{"formula": "TiCo2Al5", "sg": "I4/mmm", "case": "neutral cobalt-on-aluminum antisite (12-fold site), 32-atom supercell, referenced to the pure elements", "xc": "PET-OMat-S (machine-learned potential)", "formation enthalpy [eV]": 0.70}
{"formula": "Na3LuCl6", "sg": "R-3", "xc": "PET-OMAD-S (machine-learned potential)", "minimum optical phonon frequency ω_min at the Γ point (imaginary modes negative) [1/cm]": 63.79}
{"formula": "CsInVCl6", "sg": "P312", "case": "(11-20) slab, thickness t = 6.5 Å", "xc": "r²SCAN+rVV10", "remark": "not the ground state", "specific surface energy [J/m²]": 0.30}
{"formula": "CaMnCl6", "case": "2D sheet", "xc": "HISS", "E_vac − E_CBM [eV]": 6.15}
{"formula": "monoclinic sodium hexafluoroscandate", "case": "hydrogen on the fluorine site (site 1 of 3), 1 of 24 replaced", "xc": "DFT-HSE06", "ΔE_sub [eV]": 5.21}
{"formula": "dimagnesium silicate (Mg2SiO4)", "sg": "Fd-3m", "case": "lutetium on the magnesium site, 1 of 8 replaced", "xc": "DFT-HSE06", "unit cell dimension a [Å]": 8.211, "mean distance between the dopant and its 6 nearest neighbours [Å]": 2.215, "relative variation of the volume per atom [%]": 5.733}
{"formula": "In4TeSe2S", "sg": "P2/m", "xc": "rev-vdW-DF2", "remark": "doubtful: the gap is so narrow that the bands may be inverted", "reciprocal of the direction-averaged inverse hole effective mass [m_e]": 0.089}
{"formula": "MgZn2P2", "sg": "P-3m1", "case": "(11-20) surface, 5.9 Å film", "xc": "DFT-PBEsol", "ionization potential (IP) [eV]": 4.92}
{"formula": "NbGa", "sg": "I41/amd", "case": "(101) surface, 10.7 Å film", "xc": "DFT-HSE06", "mean density of states in a window of roughly ±0.2 eV centred on EF [states/eV per atom]": 0.357}
{"formula": "Au5Cu", "sg": "P-62m", "case": "neutral oxygen interstitial defect, 36-atom supercell", "xc": "DFT-r2SCAN", "remark": "doubtful", "mean density of states in a window of roughly ±0.4 eV centred on EF [states/eV per atom]": 0.320}
{"formula": "RuPdZnGa", "sg": "F-43m", "case": "(110) slab, thickness t = 6.4 Å", "xc": "DFT-HSE06", "remark": "doubtful: it includes the strain energy of another functional's geometry", "specific surface energy [J/m²]": 1.75}
{"formula": "Cd2Zn3S2Se3", "sg": "Cm", "xc": "DFT-r2SCAN", "unit cell dimension a [Å]": 7.014, "cell length b [Å]": 4.050, "unit-cell parameter c [Å]": 16.88}